When orthorhombic La3Zn2Sn2 (space group Immm) is calculated with HSE06, the N(E) within ~0.2 eV of E_F is 0.590 states/eV per atom.

We ran PBEsol on the (010) surface of orthorhombic Ru3CuAl8 (space group Immm) (thickness t = 12.5 Å) and found that its vacuum work function is 3.4 eV.